Calculated properties

Formula & System & Method & Remark & Thermodynamically stable charge state for E_F at the GaN valence band maximum [e] & Stable charge q at the GaN conduction-band edge Fermi level position [e] \\
\hline
substitutional F on the N site near the interface of Al2O3 on GaN(0001) & 6.2 Å into the GaN from interface 1, the Ga face, (0001), of GaN against Al2O3 & HISS & one site in one model; shallow levels aren't counted & 2 & 0.00 \\